Calculated properties

Within a search for hops corrected in HSE06 (with a learned potential, which alone relaxed some or all structures), Ge1 Mg3 Nd6 Se14 (space group P3, No. 143) (ion: Mg, by: vacancy, directions: 1) is found to have a migration barrier for Mg by vacancies along the easiest path, by HSE06 of 0.80 eV.